Simulation summary

rhombohedral AgPt<sub>2</sub>Mg<sub>4</sub> (R-3m, #166), neutral Ag interstitial, supercell size: 28 atoms, reference: pure elements; TM (remark: doubtful: it includes the strain energy of another functional's geometry); defect formation energy: -0.36 eV
β-BiCsS<sub>2</sub>, neutral Cs vacancy, supercell size: 32 atoms, reference: pure elements; MS0 (remark: doubtful: it includes the strain energy of another functional's geometry); defect formation energy: 3.65 eV
rhombohedral AlTi<sub>5</sub>HfC<sub>3</sub> (R3m, #160), neutral Ti interstitial, supercell size: 40 atoms, reference: pure elements; SevenNet-0 (machine-learned potential); defect formation energy: 2.27 eV
trigonal Zn<sub>2</sub>MgSeTe<sub>2</sub> (P3m1, #156), neutral Zn interstitial, supercell size: 24 atoms, reference: pure elements; optPBE-vdW (remark: doubtful: it includes the strain energy of another functional's geometry); defect formation energy: 2.10 eV
cubic Zn<sub>7</sub>Ta (Fm-3m, #225), neutral Zn vacancy (next to 2 Ta and 10 Zn), 32-atom cell, Ta-rich growth conditions; HSE (remark: doubtful: it includes the strain energy of another functional's geometry); defect formation energy: 0.22 eV
rhombohedral CuIr<sub>2</sub>Sc<sub>4</sub>Mg (R-3m, #166), neutral Cu antisite on the Mg site, supercell size: 32 atoms, reference: pure elements; PET-OMAD-S (machine-learned potential); defect formation energy: -0.44 eV
trigonal Al<sub>2</sub>CrNb<sub>3</sub>C<sub>2</sub> (P3m1, #156), neutral Al vacancy (12-fold site), supercell size: 32 atoms, reference: pure elements; PET-MAD-S 1.6 (machine-learned potential); defect formation energy: 3.30 eV
Cd2Zn4S3Se3 (Pm), neutral S vacancy (site 2 of 3), 24-atom cell, from the pure elements; HSE (remark: doubtful: it includes the strain energy of another functional's geometry); defect formation energy: 3.41 eV
orthorhombic Ca<sub>2</sub>RbCl<sub>5</sub> (Immm, #71), neutral Cl vacancy (3-fold site), supercell size: 32 atoms, reference: pure elements; r²SCAN+D4 (remark: doubtful: it includes the strain energy of another functional's geometry); defect formation energy: 4.95 eV
trigonal GaIn<sub>2</sub>Mg<sub>7</sub> (P3m1, #156), neutral In vacancy (8-fold site), supercell size: 40 atoms, reference: pure elements; r²SCAN; defect formation energy: 1.40 eV
TiMn2S6 (P-3m1), neutral S vacancy (site 2 of 3), 36-atom cell, from the pure elements; r²SCAN+rVV10; defect formation energy: 1.62 eV
tetragonal In<sub>6</sub>ZnBa (P4/mmm, #123), neutral In vacancy (next to 5 In), supercell size: 32 atoms, reference: pure elements; HSE (remark: doubtful: it includes the strain energy of another functional's geometry); defect formation energy: 0.24 eV